{"compound": "BaSrPtSi", "space_group": "#160", "method": "DFT-LDA", "density of electronic states g(E) within roughly 0.2 eV on either side of the Fermi level [states/eV per atom]": 0.765, "mean Fermi velocity ⟨v_F⟩ [10⁵ m/s]": 3.139}
{"compound": "Ga4AlN5", "space_group": "I-4m2", "method": "DD-r2SCANH", "calculated direct gap E_g,dir [eV]": 3.998, "observed": "Al0.2Ga0.8N (alloy, P63mc): optical gap 3.88 eV (film, n-type, on sapphire, from transmission cut-off near 320 nm, nominal composition, optical transmission)"}
{"compound": "monoclinic Ba2BiTaO6", "method": "GGA-PBEsol", "lowest optical phonon frequency at Γ (imaginary shown as negative) [cm^-1]": 63.39}
{"compound": "Hf4SiC2S", "space_group": "#187", "method": "AM05", "formation energy from the elements [eV atom⁻¹]": -1.10}
{"compound": "InGa3AsSb3", "space_group": "R3m", "system": "-4.5% biaxial strain in the (0001) plane", "method": "HSE", "atomic volume [Å³/atom]": 27.0}
{"compound": "Sr2BiNbO6", "space_group": "#148", "method": "GGA-PBEsol", "calculated band gap [eV]": 1.98}
{"compound": "molybdenum monocarbide", "space_group": "#63", "method": "HISS", "density of electronic states g(E) within roughly 0.2 eV on either side of the Fermi level [states/eV per atom]": 0.365, "mean Fermi velocity ⟨v_F⟩ [10⁵ m/s]": 7.745}
{"compound": "CaHfIr", "space_group": "#129", "method": "HSE", "calculated band gap [eV]": 0.00}
{"compound": "Ga3PSb2", "space_group": "P3m1", "method": "GAM", "density of electronic states g(E) within roughly 0.2 eV on either side of the Fermi level [states/eV per atom]": 0.054}
{"compound": "K3Sr3P2Sb", "space_group": "#189", "method": "GGA-PBEsol", "remark": "doubtful: two programs disagree under PBEsol; without LO-TO splitting", "maximum zone-center phonon frequency (no LO-TO splitting) [cm^-1]": 211}
{"compound": "Fe3MnB2", "space_group": "Fmm2", "method": "r²SCAN", "magnetic moment per atom [μB/atom]": 1.61}
{"compound": "Mg2LaYSc2Pt4", "space_group": "C222", "method": "GGA-PBEsol", "bulk modulus B [GPa]": 101}
{"compound": "Hf2TiGeC4", "space_group": "#156", "method": "PET-MAD-S 1.6 (machine-learned potential)", "remark": "without LO-TO splitting", "maximum zone-center phonon frequency (no LO-TO splitting) [cm^-1]": 743}
{"compound": "ordered In0.375Ga0.625P", "space_group": "#156", "method": "GGA-PBEsol", "direction-averaged hole mass m_h (harmonic mean) [mₑ]": 0.263, "Voigt–Reuss–Hill shear modulus [GPa]": 41.68, "Hill-averaged Young's modulus [GPa]": 105.6, "elastic stiffness constant C11 [GPa]": 133.8, "elastic stiffness constant C12 [GPa]": 49.30}
{"compound": "TiPH", "space_group": "F-43m", "method": "HSE", "calculated band gap [eV]": 0.00}
{"compound": "Cs2SnCl2I2", "space_group": "I4/mmm", "system": "+0.8% biaxial strain in the (100) plane", "method": "DFT-LDA", "remark": "without LO-TO splitting", "maximum zone-center phonon frequency (no LO-TO splitting) [cm^-1]": 124}
{"compound": "Pb2Sn2SeTe3", "space_group": "R3m", "system": "-1% biaxial strain in the (0001) plane", "method": "HSE", "strain along the (0001) plane normal [%]": 1.235}
{"compound": "NbVPd2", "space_group": "P4/mmm", "method": "r2SCAN+SOC", "atomic volume [Å³/atom]": 15.0}
{"compound": "TaIr3Al2", "space_group": "P4/mmm", "method": "optPBE-vdW", "lowest optical phonon frequency at Γ (imaginary shown as negative) [cm^-1]": 84.11}
{"compound": "alpha-GeSe", "space_group": "Pnma", "system": "-0.5% biaxial strain in the (001) plane", "method": "r2SCAN+rVV10", "lowest optical phonon frequency at Γ (imaginary shown as negative) [cm^-1]": 35.16}
{"compound": "In4N2PAs", "space_group": "R3m", "method": "HSE", "atomic volume [Å³/atom]": 20.8}
{"compound": "Ca2AlBiO6", "space_group": "#87", "system": "in the unit cell of Sr2AlBiO6", "method": "GGA-PBEsol", "calculated direct gap E_g,dir [eV]": 1.037}
{"compound": "YbHgSn", "space_group": "#186", "system": "(0001) in-plane biaxial strain of -2%", "method": "GGA-PBEsol", "lowest optical phonon frequency at Γ (imaginary shown as negative) [cm^-1]": 58.16}
{"compound": "ordered Ba0.2Sr0.8O", "space_group": "#12", "method": "r²SCAN", "calculated band gap [eV]": 3.41}
{"compound": "ordered BaAcO2I0.5Br0.5", "space_group": "#38", "method": "GGA-PBEsol", "formation energy from the elements [eV atom⁻¹]": -2.91}
{"compound": "InGaAlVAs4", "space_group": "#6", "system": "+0.8% uniaxial deformation along [100]", "method": "DFT-LDA", "largest local spin magnetic moment μ_spin [μB]": 2.236}
{"compound": "manganese aluminum boride MAB phase", "system": "-2% uniaxial deformation along [100]", "method": "PBEsol+DMFT", "largest lasting magnetic moment of any d shell in the paramagnetic regime [μB]": 0.481, "largest instantaneous d-shell moment m_inst [μB]": 1.868, "quasiparticle mass renormalization": 1.625}
{"compound": "InGaN2", "space_group": "P3m1", "method": "HSE", "atomic volume [Å³/atom]": 13.4}
{"compound": "Y5Co4Cu", "space_group": "#123", "method": "r²SCAN", "atomic volume [Å³/atom]": 19.7}
{"compound": "Pb2AlTaO6", "space_group": "Fm-3m", "method": "MS2", "effective mass of electrons [mₑ]": 0.26}
{"compound": "zinc diphosphide", "space_group": "#164", "system": "in the unit cell of HgP2", "method": "r2SCAN+rVV10", "lowest optical phonon frequency at Γ (imaginary shown as negative) [cm^-1]": -33.01}
{"compound": "WRh2", "space_group": "#63", "method": "r²SCAN", "atomic volume [Å³/atom]": 14.3}